Simulation summary

At the r2SCAN meta-GGA level, HgZn$_{2}$AgMg$_{2}$ in C2/m, no. 12 (+0.75% (001) biaxial strain) shows a volume of 18.4 Å³/atom.
According to HISS, LaAgO in P4/nmm has a calculated band gap of 0.00 eV.
According to r2SCAN+D3(BJ), AuBO$_{2}$ in C2/c, no. 15 has a mean electron effective mass of 0.77 m_e.
According to mTASK, MoNa$_{3}$O$_{3}$F$_{3}$ in R3, no. 146 (-3% (0001) biaxial strain) has a calculated smallest direct gap of 5.459 eV.